Simulation summary

HSE06 hybrid DFT predicts that AgCdGaTe₃ [P1] (Cm atomic arrangement with 71% mixed pairs) has an average volume per atom of 32 Å3/atom.

HSE06+D3 gives C₂H₆Cl₅SeTa [Cmc2₁] (-2% biaxial strain parallel to (001)) a maximum distance from Cl to its first-shell neighbors of 2.332 angstrom.

DFT (PBEsol) predicts that MnCdNi₂ [I4/mmm] (in the MnCdAl₂ lattice) has an electronic density of states near the Fermi level (within about 0.4 eV) of 0.671 states/eV per atom, a maximum spin magnetic moment on a single atom of 3.759 μB, a Ku of -0.826 MJ/m³ and an orbital magnetic moment μL of the most magnetic species of 0.011 μB.

PET-OMAD-S (machine-learned potential) gives Zn2CdHg2Se2Te3 [P1] (P1 order with 54% unlike pairs) an energy per atom referenced to the Cm-ordered phase with 54% unlike pairs of 0.867 meV atom⁻¹.

rVV10 predicts that BaMn2Ge2 [I4/mmm] (spins alternating (001) planes) (remark: doubtful: it includes the strain energy of another functional's geometry) has an energy relative to the FM-initialized state of -12.62 meV per Mn atom.

HSE06 hybrid DFT gives PbGeGa₂F₁₀ [C2] a calculated lowest direct band-gap energy E_dir of 5.394 eV.

r2SCAN meta-GGA predicts that La2CuAu3Pb4 [P-4m2] has an E_f of -0.4 eV per atom.

HSE06 hybrid DFT predicts that BaSb₃ [P2₁/c] has a calculated lowest direct band-gap energy E_dir of 1.128 eV.

MACE-MPA-0 (machine-learned potential) gives Pd₆Cu₂B [Fm-3m] an incompressibility of 142 GPa.

DFT (PBEsol) gives Pt₃In₂ [P6₃/mmc] an electronic density of states near the Fermi level (within about 0.4 eV) of 0.213 states/eV per atom.

r2SCAN meta-GGA gives ZrCoAs [P4/nmm] an average volume per atom of 18 Å3/atom.

DFT (PBEsol) predicts that In3GaAl2As6 [C222] has a calculated lowest direct band-gap energy E_dir of 0.373 eV.

PET-OMat-S (machine-learned potential) predicts that BaLaCuS2Se [Cmcm] has an average volume per atom of 27 Å3/atom.

r2SCAN meta-GGA predicts that Ti₅Al₂C₃ MAX phase (uniaxially strained by +2% along [11-20], zero transverse strain) has an electronic density of states near the Fermi level (within about 0.2 eV) of 0.319 states/eV per atom, an E(ε) − E(0) of 5.571 meV atom⁻¹ and a uniaxial normal stress (compression negative) of 6.656 GPa.

revPBE0 predicts that Cs₄Ag₂PAs [Amm2] (+0.8% biaxial strain parallel to (100)) has a calculated VBM–CBM gap of 2.4 eV.

SevenNet-0 (machine-learned potential) gives CrRuCo₄Al₂ [R-3m] a lowest zone-centre optic mode frequency (negative when imaginary) of 101.6 cm-1.